DFT results

Task: estimate the r²SCAN+rVV10 result for RbLi2AcBr6 [R-3, rhombohedral].
Answer: me* (∥ ab) 0.44 mₑ and electron effective mass along c 0.49 mₑ

Q: What does r2SCAN meta-GGA give for AuCrSe2 [R-3m, rhombohedral]?
A: The me* (∥ ab) is 0.68 mₑ and the electron effective mass along c is 0.70 mₑ.

Task: estimate the r²SCAN+rVV10 result for Na3Bi2PuTe6 [C2/m, monoclinic].
Answer: effective mass of electrons at an angle of 6° to the normal of the (100) plane 9.1 mₑ, me* along b 15 mₑ and effective electron mass at 6° to the c direction 24 mₑ

Q: What does r²SCAN+U give for GaVO3 [Cmcm]?
A: The me* along b is 1.8 mₑ, the electron effective mass along c is 2.0 mₑ and the effective mass of electrons along the crystallographic a axis is 2.3 mₑ.

Q: What does r²SCAN+U give for BiMnGaO5 [Pbam]?
A: The effective mass of electrons along the crystallographic a axis is 1.8 mₑ, the electron effective mass along c is 1.8 mₑ and the me* along b is 2.1 mₑ.

Q: What does r2SCAN meta-GGA give for Y4GeO8 [Pnma, orthorhombic]?
A: The electron effective mass along c is 0.47 mₑ, the me* along b is 0.57 mₑ and the effective mass of electrons along the crystallographic a axis is 0.64 mₑ.

Q: What does r²SCAN+rVV10 give for C12H12O3 [P-1, triclinic]?
A: The me* (13° from [111]) is 1.9 mₑ, the me* (14° from [01−1]) is 4.8 mₑ and the electron effective mass me* at 17° from a is 12 mₑ.

Task: estimate the r²SCAN+rVV10 result for C15H17N3O4 [P-1, triclinic].
Answer: effective mass of electrons along the crystallographic a axis 4.4 mₑ

Q: What does r²SCAN+rVV10 give for Cs2LiNp3S8 [P1, triclinic]?
A: The electron effective mass me* at 7° from a is 1.2 mₑ and the electron effective mass m* along a direction tilted 12° from the reciprocal axis b* is 7.4 mₑ.

Task: estimate the r²SCAN+rVV10 result for LiNpCl5 [C2/c].
Answer: electron effective mass along [101] 2.4 mₑ

Task: estimate the r²SCAN+U+rVV10 result for Rb2TlMn2Cl7 [I4/mmm].
Answer: me* (∥ ab) 2.5 mₑ and electron effective mass along c 9.2 mₑ

Q: What does r2SCAN meta-GGA give for Mg2AsN3 [Cmc21, orthorhombic]?
A: The electron effective mass along c is 0.27 mₑ, the me* along b is 0.31 mₑ and the effective mass of electrons along the crystallographic a axis is 0.33 mₑ.

Task: estimate the r²SCAN+rVV10 result for C9H12N8 [P-1].
Answer: electron effective mass m* along a direction tilted 10° from the reciprocal axis b* 2.7 mₑ and electron effective mass me* at 10° from a 6.7 mₑ

Q: What does r²SCAN+rVV10 give for Tl3LaNp2Se6 [C2/m, monoclinic]?
A: The effective mass of electrons along the crystallographic a axis is 0.42 mₑ, the me* along b is 0.52 mₑ and the effective electron mass along c* is 2.6 mₑ.

Task: estimate the r2SCAN meta-GGA result for CsBe2P3O10 [C2/c, monoclinic].
Answer: me* (4° from [10−1]) 0.53 mₑ, me* along b 0.54 mₑ and me* (15° from [101]) 0.56 mₑ

Task: estimate the r²SCAN+rVV10 result for C10H14GeN6O4 [C2/c, monoclinic].
Answer: electron effective mass in a direction tilted 11 degrees from the perpendicular to the ab plane 1.8 mₑ, electron effective mass me* at 11° from a 3.7 mₑ and me* along b 32 mₑ

Q: What does r2SCAN meta-GGA give for HoMoO4Br [P-1]?
A: The me* (9° from [1−11]) is 1.6 mₑ, the me* (16° from [110]) is 2.0 mₑ and the me* (11° from [1−1−1]) is 2.3 mₑ.

Q: What does r²SCAN+rVV10 give for NdYBr3 [C2/m, monoclinic]?
A: The me* along b is 0.97 mₑ, the electron effective mass along c is 1.7 mₑ and the electron effective mass perpendicular to the bc plane is 20 mₑ.

Q: What does r²SCAN+rVV10 give for Tc3Se4I [P21/c, monoclinic]?
A: The effective mass of electrons at an angle of 27° to the normal of the (100) plane is 1.2 mₑ, the me* along b is 1.8 mₑ and the me* (4° from [10−1]) is 2.9 mₑ.

Task: estimate the r2SCAN meta-GGA result for Ba2AmSbO6 [R-3, rhombohedral].
Answer: me* (∥ ab) 3.4 mₑ and electron effective mass along c 2.6 mₑ

Task: estimate the r²SCAN+U result for NaLi2UCl6 [R3, rhombohedral].
Answer: electron effective mass along c 42 mₑ

Q: What does r²SCAN+rVV10 give for In2(O2)F6 [Fmmm, orthorhombic]?
A: The effective mass of electrons along the crystallographic a axis is 0.57 mₑ, the me* along b is 0.59 mₑ and the electron effective mass along c is 1.7 mₑ.

Q: What does r²SCAN+rVV10 give for SrYAgTe2S [Cmcm]?
A: The effective mass of electrons along the crystallographic a axis is 0.34 mₑ, the me* along b is 0.63 mₑ and the electron effective mass along c is 0.93 mₑ.

Task: estimate the r²SCAN+rVV10 result for RbPt2Te3 [R-3m, rhombohedral].
Answer: me* (∥ ab) 0.25 mₑ and electron effective mass along c 0.40 mₑ

Task: estimate the r²SCAN+U+rVV10 result for K6FeCl8 [Immm, orthorhombic].
Answer: effective mass of electrons along the crystallographic a axis 23 mₑ

Task: estimate the r2SCAN meta-GGA result for Rb2Ga2As2O7 [P-3m1].
Answer: me* (∥ ab) 2.4 mₑ and electron effective mass along c 1.1 mₑ

Task: estimate the r2SCAN meta-GGA result for Li5GaO4 (pentalithium gallate) [Pmmn, orthorhombic].
Answer: me* along b 0.52 mₑ, effective mass of electrons along the crystallographic a axis 0.56 mₑ and electron effective mass along c 0.58 mₑ

Q: What does r²SCAN+U give for ZnFeGe2O6 [C2/c, monoclinic]?
A: The electron effective mass in a direction tilted 4 degrees from the perpendicular to the ab plane is 0.30 mₑ, the electron effective mass me* at 4° from a is 0.35 mₑ and the me* along b is 0.36 mₑ.

Q: What does r2SCAN meta-GGA give for TlOsF6 [R-3m, rhombohedral]?
A: The me* (∥ ab) is 13 mₑ.

Q: What does r2SCAN meta-GGA give for BaAl4O7 [Pnma]?
A: The me* along b is 0.41 mₑ, the effective mass of electrons along the crystallographic a axis is 0.43 mₑ and the electron effective mass along c is 0.45 mₑ.

Q: What does r²SCAN+rVV10 give for ordered Sn0.75Ge0.25Se [Pm, monoclinic]?
A: The effective mass of electrons at an angle of 10° to the normal of the (100) plane is 0.21 mₑ, the me* along b is 0.25 mₑ and the effective electron mass at 10° to the c direction is 0.52 mₑ.

Q: What does r2SCAN meta-GGA give for Ca3Ga2O6 [I4/mmm, tetragonal]?
A: The me* (∥ ab) is 0.33 mₑ and the electron effective mass along c is 1.1 mₑ.